Calculated properties

At the r2SCAN meta-GGA level, Ti3Pt2NiGe3 [P3m1] shows a formation energy of -0.88 eV per atom.
At the DFT-LDA level, AgNa2Cl3 [P-3m1] shows a volume of 20.0 Å³ per atom.
According to DFT (PBEsol), SrMnAl3 [Pm-3m] has a volume of 19.9 Å³ per atom.
At the SCAN level, AuTlCl4 [C2/m] (remark: doubtful) shows a hole mass (harmonic mean over directions) of 1.637 m_e.
At the WC level, Ag2AuCu5 [Cmmm] shows a density of states within about 0.4 eV of the Fermi level of 0.273 states/eV per atom.
According to MACE-MPA-0 (machine-learned potential), RuCo4Ag3 [Pmmm] has a shear modulus (Hill average) of 60.45 GPa, a Young's modulus (Hill average) of 157.9 GPa, a Poisson's ratio (Hill average) of 0.306, a longitudinal speed of sound in a polycrystal of 4.696 km/s, a transverse speed of sound in a polycrystal of 2.483 km/s and an elastic Debye temperature of 343.0 K.
At the DFT (PBEsol) level, Sc3TlC [Pm-3m] shows a longitudinal speed of sound in a polycrystal of 5.921 km/s, a transverse speed of sound in a polycrystal of 3.721 km/s and an elastic Debye temperature of 463.9 K.
At the r2SCAN meta-GGA level, CaSnSeO6 [P312] shows a mean electron effective mass of 0.48 electron masses.
According to HSE06+BSE, KNa2YCl6 [R3] has a binding energy of the lowest direct exciton of 2.158 eV, an energy of the lowest bright exciton of 4.978 eV and a refractive index at 589 nm with excitons of 1.753.
According to r2SCAN meta-GGA, Ti4CoNiAl5 [Pm] (-3% biaxial strain in (010), no Poisson relaxation) has a mean distance to the nearest neighbour of 2.449 Å, a shortest distance from Ni to its first shell of neighbours of 2.392 Å and a longest distance from Ni to its first shell of neighbours of 2.528 Å.
At the HSE06 hybrid DFT level, Ca6Mg2CN [P4/mmm] (external pressure of 2 GPa) shows a theoretical band gap of 0.00 eV.
According to PBEsol+DMFT, Zr3Co3Zn2Hg [Amm2] (Amm2-ordered, unlike-pair fraction 50%) has a largest lasting moment of a d shell in the paramagnet of 0.511 μB, a largest instantaneous moment of a d shell of 1.448 μB and a mass enhancement of the quasiparticles of 1.375.